Simulation summary

According to r²SCAN, VMoSi₃Ge (space group Cm, No. 8) has a shortest bond length from V to its first coordination sphere of 2.571 Å and a longest V bond length in the first coordination shell of 2.663 Å.